Simulation summary

r²SCAN run on LiTaSe2 (space group R3m) finished: density = 7.95 g/cm³, cohesive energy = 4.78 eV/atom
r2SCAN+rVV10 run on Sc2CI2 (space group P-3m1) finished: density = 5.11 g/cm³, energy above competing phases = 24 meV/atom, cohesive energy = 4.91 eV/atom
r2SCAN+rVV10 run on Rb2USe4 (space group I4/mmm) finished: density = 4.90 g/cm³, energy above competing phases = 63 meV/atom, cohesive energy = 3.95 eV/atom
r²SCAN run on La2MgNiO6 (space group R-3) finished: density = 6.66 g/cm³, energy above competing phases = -45 meV/atom, cohesive energy = 5.95 eV/atom
r²SCAN run on Ba3Nb4O12 (space group P4/mmm) finished: density = 6.09 g/cm³, energy above competing phases = 9 meV/atom, cohesive energy = 6.58 eV/atom, states at Fermi level = 0.21 per eV per atom
r2SCAN+U run on NiMnF4 (space group P21/c) finished: density = 4.74 g/cm³, energy above competing phases = 22 meV/atom
r²SCAN run on L21 Ni2ZnGe finished: density = 8.99 g/cm³, energy above competing phases = 49 meV/atom, cohesive energy = 3.87 eV/atom, states at Fermi level = 0.44 per eV per atom
r²SCAN run on HfNi5 (space group F-43m) finished: density = 10.85 g/cm³, energy above competing phases = 19 meV/atom, cohesive energy = 5.25 eV/atom, states at Fermi level = 0.70 per eV per atom
r2SCAN+U run on FeV2SbO8 (space group Imm2) finished: density = 5.40 g/cm³, energy above competing phases = 13 meV/atom
r²SCAN run on Li2C2O4 (space group P21/c) finished: density = 2.20 g/cm³, energy above competing phases = 59 meV/atom, cohesive energy = 5.43 eV/atom
r²SCAN run on NaAgHg2F6 (space group R3) finished: density = 7.25 g/cm³, energy above competing phases = 31 meV/atom, cohesive energy = 2.77 eV/atom
GGA-PBE run on CuFeF6 (space group R-3) finished: density = 3.58 g/cm³, energy above competing phases = -38 meV/atom, cohesive energy = 3.75 eV/atom, states at Fermi level = 0.07 per eV per atom